- InAlTl2Se4 (#121): LDA (VWN) (remark: doubtful: it includes the strain energy of another functional's geometry) energy relative to the composition-weighted average of TlInSe2 and TlAlSe2 in their I4/mcm forms 3.151 meV atom⁻¹